Formula; Symmetry; Case; Theory; Remark; top zone-centre optical mode [cm^-1]
BaAs; P-6m2; constrained to the BaSb lattice; r²SCAN; without LO-TO splitting; 173
BaSr3O4; Pm-3m; -; GGA-PBEsol; without LO-TO splitting; 291
AgIn2SbTe2; I-4m2; -; PET-OMAD-S (machine-learned potential); without LO-TO splitting; 178
Sr2CdBi2; Cmc21; on the lattice of Sr2CdSb2; r²SCAN; without LO-TO splitting; 151
Ni2AuAg; Fm-3m; constrained to the Ni2AuSn lattice; DFT-LDA; without LO-TO splitting; 201
MgHf2Ti; P4/mmm; -; r²SCAN; without LO-TO splitting; 241
InSnSb; F-43m; -; GGA-PBEsol; without LO-TO splitting; 105
Cd2Mg2S3Se; Pmm2; at p = 1 GPa; GGA-PBEsol; without LO-TO splitting; 371